First-principles data

Ti2N (space group P4_2/mnm), Pt_N center; optB86b-vdW on r2SCAN geometries (remark: not checked against measurements); heat of solution of platinum (references: bulk Pt, N2) 6.66 eV
vacancy-compensated Gd-doped Pca2₁ ZrO2, Gd on 6.25% of cation sites and vacancies on 1.56% of O sites, (111) thin film, in-plane biaxial strain -2%, one Zr30Gd2O63 quasirandom supercell, homogeneous ferroelectric switching with the path passing through the tetragonal polymorph; r2SCAN+rVV10 (remark: this method missed its lab check; the polar phase is strongly distorted; real films switch at far lower fields); forward-switching intrinsic E_c, from the steepest gradient of the energy–polarization path 8.7 MV/cm; backward intrinsic coercive field (maximum-slope estimate from the switching path) 5.3 MV/cm
an extra Co atom in amorphous SiOCN with 11% H, mean over cells' lowest sites; r2SCAN+rVV10 on r2SCAN geometries (remark: not checked against measurements; the glass is a bond-switching model); (2+/+) charge transition level above the VBM 0.71 eV; (+/0) charge transition level above the VBM 1.73 eV; (0/−) charge transition level above the VBM 3.21 eV
gas-phase ion-pair formation e⁻ + Ir(dmae) → Ir⁻ + dmae⁺ (rearranged) + e⁻, dmae: 2-dimethylaminoethoxo; r2SCAN-D4//ωB97X-D3(BJ) (remark: not checked against measurements); 0 K thermochemical threshold energy 6.89 eV
native copper oxide modeled as Cu2O(100) with 5.6 bridging OH nm⁻², reaction O-H* + MoCl5 → O-MoCl4* + HCl at a full inhibitor layer of aniline (bound by aniline + OH* → C6H6N* + H2O; 4.2 per nm²), less one molecule per cell,, supercell area of 1.43 nm²; optB88-vdW//r2SCAN+rVV10 (remark: not checked against measurements); overall reaction energy, separated reactants to separated products -0.70 eV
N2H4* + Cl* → NH2NH* + HCl* on Rh(111) (4.0 Cl/nm² precoverage), A = 1.01 nm²; harmonic transition-state theory on rev-vdW-DF2 (remark: this method missed its lab check on clean surfaces' barriers; an adsorbed state may be short-lived); log10(k_rev/s⁻¹) at 300 °C, per site at unit coverages 11.0
fivefold site of GaF3(01-12), reaction Ga(NMe2)2* + F* → Ga vacancy + GaF(NMe2)2(g) at a top Ga atom (originally bonded to 5 F), cell area 2.01 nm²; r2SCAN+rVV10 (remark: not checked against measurements; a state may be metastable); energy to desorb the etch product 4.65 eV
perovskite SrTiO3 with 1 N and 1 F both substituting for O per 8 formula units, zero-stress geometry in P1, lowest-energy atomic arrangement found, axes chosen so that a_pc ≤ b_pc ≤ c_pc; PBEsol on r2SCAN+rVV10 geometries (remark: this method missed its lab check; its symmetry isn't settled); high-frequency dielectric constant along a 6.17; relative permittivity at optical frequencies for E ∥ b 6.17; ε^∞_cc 5.98
the reaction SiH2Cl2* → SiHCl2* + H* on Si-terminated C54-TiSi2(111); RPBE//rev-vdW-DF2 (remark: no saddle, as the path falls straight to the products; the top lies below the separated reactants or products); apparent barrier along the proposed path, referenced to the gas-phase reactant 0.23 eV
gas-phase dissociation Cu(acac)⁻ → Cu⁻ + acac, acac: acetylacetonato; ωB97M-V//ωB97X-D3(BJ) (remark: not checked against measurements); dissociation energy at 0 K 2.62 eV
La in place of Hf paired with a vacancy of O at the 180° domain wall on (110) in polar orthorhombic (Pca21) Hf0.5Zr0.5O2, with the tetragonal pattern reversed and the polar layers in register, cations ordered in planes that alternate along c, charge +1, defect at (0, 0, 0) and (0.25, -0.25, 0.25) of the non-polar parent's cell, 3-fold O site, one defect per 74 Å² of wall; LDA on r2SCAN+rVV10 geometries (remark: not checked against measurements; the defect changes its form as the wall passes; uncorrected for its images' field, which can attract the wall); absolute domain-to-domain energy difference of the defect 0.000 eV
2H-WSe2 (P63/mmc) with Nb on 3.12% of the W sites (5.0×10²⁰ cm⁻³), bulk layered crystal, periodic array of neutral dopants, at the undoped r2SCAN+rVV10 lattice, no spin-orbit coupling; r2SCAN on r2SCAN+rVV10 geometries (remark: the same calculation in HSE06 missed its lab check); m_opt,c of the pristine host under rigid-band hole doping to the same carrier concentration 1.22 m0; optical mass for E ⊥ c in the rigid-band model of the undoped crystal at matched hole density 0.778 m0
gas-phase reaction InH2(OMe) → InH3 + HCHO; ωB97M-V//PBE0-D3(BJ) in PySCF (remark: not checked against measurements); one-step enthalpy of the transition state relative to the reactants at 298 K 120.8 kJ/mol
free-standing (-111) slab of monoclinic (P21/c) HfO2 with 6 cation layers, 2×1 cell, bare, doped with 1 Si for Hf per 87 Å² cell, dopants in the outermost cation layer; one-shot HSE06 on r2SCAN+rVV10 orbitals and geometries (remark: not checked against measurements); solution energy with α-cristobalite consumed and monoclinic HfO2 released 1.063 eV per Si
gaseous GeH3Br, name: bromogermane; ωB97X-D3(BJ); centre-to-ligand Ge–H distance 1.528 Å; distance between Ge and Br 2.300 Å; Br–Ge–H angle 107 °; angle subtended at Ge by two H atoms 112 °
single gas-phase pair of neutral H and Ir atoms, classical trajectories on the repulsive branch of the lowest potential curve found, at the stated c.m. energy; scalar-relativistic LDA (remark: not checked against measurements); momentum transfer cross-section σ_mt at a collision energy of 100 eV 1.16 Å²; momentum transfer cross-section σ_mt at a collision energy of 300 eV 0.589 Å²; momentum transfer cross-section σ_mt at a collision energy of 1000 eV 0.231 Å²; momentum transfer cross-section σ_mt at a collision energy of 3000 eV 0.0854 Å²
Mo/o-Hf0.5Zr0.5O2/Mo stack in short circuit ((001)-oriented Pca2_1 film, (110)-oriented metal), 8 cation planes thick, ordered alloy, bcc Mo strained to fit the film, abrupt single-domain model, polarization counted from cubic fluorite, with 1/2 O removed for each outermost cation at its top interface, polarized toward the top interface, at the interface that the polarization points away from; r2SCAN+rVV10 (remark: not checked against measurements); out-of-plane separation Δz between the film's outermost cations and the electrode's terminating plane 2.77 Å; buckling of the interfacial electrode plane 0.28 Å; total Bader charge in the interface-side half of the electrode slab 2.97 e/nm²; mean QTAIM charge of the outermost O atoms in the film -1.25 e; z(outermost O) − z(outermost cations) in the film (z pointing outward) 1.47 Å
substitutional B on Si sites at the (011) twin boundary of MnP-type NiSi, Γ = 1/0.66 atoms/nm²; r2SCAN meta-GGA (remark: not checked against measurements); Rice-Wang ΔW_sep per solute, most favorable free-surface site on either side of the fracture (< 0 embrittling) -0.60 eV; ΔW_sep per unit area with the solute on its preferred fracture surface, at the most stable site -0.14 J/m2; free-surface segregation energy ΔE_seg^FS in NiSi, relative to the solute on a substitutional bulk site, for the most stable site on either fracture surface (negative = segregation favored) -0.80 eV
BCl3 adsorbed on the amorphous Al2O3 surface carrying 7.2 OH per square nanometre, 0.90 intact molecules per nm²; ωB97M-V//r2SCAN+rVV10 (remark: not checked against measurements; one small patch, and a learned potential made the glass; the surface is metastable, as it has a lower form; a bond of the surface opens); ΔE_ads (negative means binding) -1.99 eV
gas-phase dissociation MoCl3(NCMe)⁺ → MoCl3⁺ + MeCN, NCMe: acetonitrile; ωB97M-V//ωB97X-D3(BJ) (remark: not checked against measurements); dissociation energy at 0 K 2.84 eV
AsH3 adsorbate on TiN(111) capped with a saturated NH layer in place of the next N layer, 1.08 intact molecules per nm²; r2SCAN+rVV10 (remark: an idealized termination); Bader net charge on the adsorbed molecule or its fragments 0.00 e; Δφ upon adsorption 0.04 eV
IrH* → Ir* + H* on the Al,Ir-terminated (110) face of IrAl; harmonic transition-state theory on optB88-vdW//rev-vdW-DF2 (remark: the same calculation in rev-vdW-DF2 missed its lab check on barriers); lg(k_fwd/s⁻¹) at 200 °C 12.7; lg(k_fwd/s⁻¹) at 300 °C 12.8; lg(k_fwd/s⁻¹) at 400 °C 12.8; log10(k_rev/s⁻¹) at 300 °C, per site at unit coverages 11.5
wurtzite AlN with Mg on 4.17% of the cation sites and Hf on 4.17% of the cation sites, stress-free, one quasi-random Al44Mg2Hf2N48 cell; r2SCAN+rVV10; volume per cation site 21.25 Å^3; lattice constant ratio (c/a) 1.592; average internal cell parameter u, in units of c 0.3834
gas-phase reaction Pd(PMe3)3 → Pd(PMe3)2 + PMe3; a collision-limit estimate on ωB97M(2)//PBE0-D3(BJ) (remark: not checked against measurements); maximum possible log10 k∞ at 200 °C, k∞ in s⁻¹ 8.0; maximum possible log10 k∞ at 300 °C, k∞ in s⁻¹ 9.7; maximum possible log10 k∞ at 400 °C, k∞ in s⁻¹ 11.0
gas-phase reaction ZnEt2 → ZnEt + Et; CCSD(T)//PBE0-D3(BJ) (remark: the same calculation in ωB97M-V missed its lab check); bond dissociation energy at 298 K (as an enthalpy) 290.4 kJ/mol
vacancy-compensated Mg-doped Pca2₁ Hf0.5Zr0.5O2, Mg on 3.12% of cation sites and vacancies on 1.56% of O sites, film orientation (001), biaxial strain -2%, alloy model: one Zr16Hf15MgO63 SQS, domain state: single, tensor axes: 1 = long axis, 3 = P direction from the fluorite reference; DFT-LDA (remark: not checked against measurements; functionals disagree widely); piezoelectric modulus e33 -0.81 C m⁻²
the gas-phase ion-pair formation e⁻ + CrO2Br → CrO2⁺ + Br⁻ + e⁻; r2SCAN-D4//ωB97X-D3(BJ) (remark: not checked against measurements); 0 K thermochemical threshold energy 9.67 eV
wurtzite Al0.75Sc0.25N with Y on 16.7% of the cation sites, (0001) film at -2% biaxial strain, one quasi-random Al28Sc12Y8N48 cell; r2SCAN+rVV10 (remark: this method missed its lab check); electromechanical coupling factor kt² 13.2 %
substitutional Y on the S site in freestanding 2H-MoS2 monolayer; HSE06 hybrid DFT (remark: such sites, shapes and spins missed their lab check); total spin moment, charge state -1 0.0 μB; minimum Y–Mo distance for defect charge -1 2.89 Å; Bader charge on Y (q = -1) 1.57 e
fluorinated β-Ga2O3(010), with 2.9 terminal F and 8.7 bridging F per nm², surface Ga atom (bonded to 5 O and F; 2.9 Å below the surface's top heavy atom; one of 4 alike); r2SCAN on r2SCAN+rVV10 geometries (remark: the surface is metastable, as it has a lower form); net Bader charge of the gallium atom in the ground state 2.02 e; final-state Bader charge of Ga, including the core-hole charge 2.43 e
Al3Ru2 (space group I4/mmm), Cl_i center, energetically preferred site, Cl with 2 Al and 4 Ru neighbors, HCl as the Cl source, H2 released; r2SCAN meta-GGA (remark: not checked against measurements); heat of solution without zero-point correction 5.20 eV; ZPE-corrected solution energy 5.22 eV
gaseous GeO2, name: germanium dioxide; ωB97M-V//ωB97X-D3(BJ); O 2p character of the orbital vacated on vertical ionization 98 %; root-mean-square radius of the orbital emptied on vertical ionisation 1.8 Å